HSE12s gives L12 MnPt3 ((111) biaxial strain, ε = +2%) a net moment of 1.38 μB/atom. In the lab, unstrained MnPt3 (Cu3Au type, Pm-3m) shows a saturation moment per atom of 1.03 μB (77 K).
HSE06 hybrid DFT predicts that ScTaAg (P4/nmm, #129) has a calculated band gap of 0.00 eV.
DFT (PBEsol) predicts that Mo3WO12 (P1, #1) ((001) biaxial strain, ε = -3%) has a calculated smallest direct gap of 1.726 eV.
GLLB-SC gives Be2Zn2STe3 (Pmm2, #25) (remark: doubtful) a mean electron mass of 0.32 m_e.
r2SCAN meta-GGA gives Ba2Nb2O7 (C2/m, #12) (uniaxial strain ∥ [010]: +3%, transverse dimensions constant) a static permittivity of 8.2.
r2SCAN meta-GGA gives Na2PbHgCl6 (R3, #146) (-0.75% uniaxial strain parallel to [1-100]) a static permittivity of 12.3.
HSE06 hybrid DFT predicts that NbSiAs (P4/nmm) (on the lattice of NbSiSb) has a density of states within about 0.2 eV of the Fermi level of 0.212 states/eV per atom.
TM gives VRuFe4 (F-43m, #216) (remark: doubtful) a density of states within about 0.2 eV of the Fermi level of 1.194 states/eV per atom, a spin polarisation near the Fermi level of -22.65 % and a largest spin moment on one atom of 1.755 μB.
mTASK gives 3R-WS2 (+1.2% uniaxial strain parallel to [1-100]) a calculated band gap of 1.30 eV. Experiment gives unstrained WS2 (3R, R3m) an optical gap of 2.07 eV.
PBEsol on HSE06 bands + SOC predicts that HfSiC2 (P3m1, #156) has an electron mobility at 300 K (mean over directions) of 620.3 cm²/(V s), an electron mobility at 300 K (in the basal plane) of 859.5 cm²/(V s), an electron mobility at 300 K (along c) of 141.9 cm²/(V s), an electron mobility at 300 K (along the stress) of 141.9 cm²/(V s), an electron mobility at 300 K (across the stress, on average) of 859.5 cm²/(V s) and a hole mobility at 300 K (mean over directions) of 31.19 cm²/(V s).
PBEsol on HSE06 bands + SOC predicts that YSc2GaN4 (R3m, #160) has an electron mobility at 300 K (mean over directions) of 389.4 cm²/(V s), an electron mobility at 300 K (in the basal plane) of 400.0 cm²/(V s), an electron mobility at 300 K (along c) of 368.2 cm²/(V s), a hole mobility at 300 K (mean over directions) of 198.4 cm²/(V s), a hole mobility at 300 K (in the basal plane) of 96.93 cm²/(V s) and a hole mobility at 300 K (along c) of 401.3 cm²/(V s).
N12 predicts that NaCd2GaS4 (I-42m, #121) has a mean electronic relative permittivity of 4.993, a long-wavelength refractive index (mean over directions) of 2.235 and a birefringence (extraordinary less ordinary index) of -0.018.